Simulation summary

1. Pt2Na2B in P4/mbm, tetragonal: r2SCAN meta-GGA minimum ħω_p over polarizations 3.76 eV, integrated solar absorptance A_sol of an optically flat surface 59 %, −ε′/ε″ (633 nm) 0.00, spectral reflectance at 633 nm 21 %, visible light transmittance of a film 10 nm thick 59 %, difference in reflectivity between polarization directions at a wavelength of 633 nm 22 points
2. HgRhY2 in Fm-3m, cubic, wavelength: 633, thickness: 10: DFT (PBEsol) minimum ħω_p over polarizations 5.54 eV, plasma frequency anisotropy ω_p,mid/ω_p,max along the principal axes 1, spectral reflectance at 633 nm 40 %, −ε′/ε″ (633 nm) 0.00, CIE 1976 lightness (L*) 70, a* value -2
3. Au4ThCs in P6/mmm, hexagonal, wavelength: 633, thickness: 10: r2SCAN meta-GGA minimum ħω_p over polarizations 0.94 eV, spectral reflectance at 633 nm 50 %, −ε′/ε″ (633 nm) 0.41, CIE 1976 lightness (L*) 74, a* value -2, CIELAB b* 14
4. Au4Sr3 in R-3, rhombohedral, wavelength: 633, thickness: 10: DFT (PBEsol) minimum ħω_p over polarizations 3.09 eV, plasma frequency anisotropy ω_p,mid/ω_p,max along the principal axes 0.85